Calculated properties

Within PBEsol on r2SCAN+rVV10 geometries, an unsupported (100) nanosheet of 2 cation layers taken from the Pbcn polymorph of TiO₂ (isostructural with α-PbO₂) (indexed on a 4.5 × 5.5 × 4.9 Å cell, bare) (remark: not checked against measurements; the film left that phase as it relaxed, and what it became depends on the search; these methods wrongly put other TiO2 phases below rutile) is found to have a relative energy with respect to the bulk rutile phase (P42/mnm) of 981.3 meV per cation.